Simulation summary

t-Hf0.5Zr0.5O2:Y (P42/nmc) with 6.25% Y on the cation sublattice and 1.56% charge-compensating V_O on the O sublattice, epitaxially strained to the (111) plane of the polar phase at +2% biaxial strain, in its own lowest-energy orientation, single Hf15Zr15Y2O63 SQS
functional: r2SCAN+rVV10
remark: the tetragonal cell is distorted, and is tetragonal only on average
volume per cation site: 34.12 Å³
mean in-plane stress (positive if tensile): 3.3 GPa